Calculated properties

[PET-OMAD-S (machine-learned potential)] Cu2ZnCl4 (P-42m, tetragonal): formation energy = -0.73 eV per atom